At the LAK on r2SCAN geometries level, an O atom (bonded to 1 In, 1 Ga and 2 Zn; 2.57 Å from the defect) at interstitial H (charge -1; as H on metal; nearest metals In at 1.8 Å, Ga at 2.2 Å, Zn at 2.6 Å, Zn at 2.7 Å and Ga at 2.9 Å) in amorphous In-Ga-Zn-O (In:Ga:Zn = 5:1:6) (remark: such values missed their lab check; a learned potential made the glass; usually not the lowest form at this charge) shows a ¹⁷O QCC (C_Q) of -3.84 MHz. At the LAK on r2SCAN geometries level, an O atom (bonded to 1 In and 2 Ga; 3.88 Å from the defect) at an O vacancy (charge +2; the missing O was bonded to 3 Ga; nearest metals Ga at 1.6 Å, Ga at 2.3 Å, Ga at 3.0 Å, Ga at 3.2 Å and Ga at 3.3 Å) in amorphous In-Ga-Zn oxide (In:Ga:Zn = 1:4:1) (remark: such values missed their lab check; a learned potential made the glass; includes a lasting rearrangement of the glass) shows a ¹⁷O QCC (C_Q) of 5.48 MHz.